Calculated properties

Cd3 Se2 Sn1 Te2 (No. 160), on the lattice of SnGe3Se2Te2 by vdW-DF-cx → electronic DOS in a window of about ±0.2 eV centered on the Fermi energy 0.194 states/eV per atom
Mo2 W1 (No. 2), +3% biaxial strain in the (010) plane by DFT-HSE06 → electronic DOS in a window of about ±0.2 eV centered on the Fermi energy 0.408 states/eV per atom, strain energy Es 43.13 meV atom⁻¹, mean in-plane stress σ∥ (positive = tensile) 14.15 GPa
Ag1 Cu2 Sb1 Te4 (No. 121), on the lattice of AgCu2AsTe4 by rev-vdW-DF2 → electronic DOS in a window of about ±0.2 eV centered on the Fermi energy 0.313 states/eV per atom
Al2 In1 Zr1 (No. 119) by WC → electronic DOS in a window of about ±0.2 eV centered on the Fermi energy 0.329 states/eV per atom, mean Fermi speed 6.262 10⁵ m/s